First-principles data

| formula | symmetry | case | functional | formation enthalpy [eV/atom] |
|---|---|---|---|---|
| LiMnSb | P4/nmm | - | r2SCAN | -0.50 |
| CsAuCl<sub>2</sub> | R-3m | non-spin-polarized | r2SCAN+rVV10 | -1.32 |
| PdGeTeO<sub>6</sub> | P312 | - | r2SCAN | -1.12 |
| Fe5Ti3O12 | P1 | - | r2SCAN | -2.33 |
| La<sub>2</sub>ZnBi<sub>4</sub> | P-4m2 | - | r2SCAN | -0.77 |
| PClF<sub>2</sub> | Pnma | - | r2SCAN+D4 | -1.93 |
| red bronze KMo3O9 | C2/m | - | r2SCAN+rVV10 | -2.19 |
| Mg<sub>2</sub>InO<sub>2</sub>(BO<sub>3</sub>) | P2/m | - | r2SCAN | -2.59 |
| ScMnCo<sub>4</sub>Al<sub>2</sub> | I4<sub>1</sub>/amd | - | r2SCAN | -0.37 |
| Cs4KGdTe4 | I222 | - | PBE | -1.17 |
| CsCoO<sub>2</sub> | Cc | - | r2SCAN+U | -1.38 |
| Na<sub>3</sub>GdI<sub>6</sub> | C2/m | - | PBE | -1.35 |
| LuScCo<sub>4</sub>B<sub>4</sub> | P4/mmm | - | r2SCAN | -0.55 |
| Sr<sub>2</sub>NbMoO<sub>6</sub> | I4/m | - | HSE06+D3 | -2.81 |
| Mn<sub>4</sub>Ni<sub>3</sub>CuSb<sub>4</sub> | P-43m | - | r2SCAN | -0.33 |
| Zr<sub>6</sub>Co<sub>2</sub>Cu | I4/mcm | - | r2SCAN | -0.14 |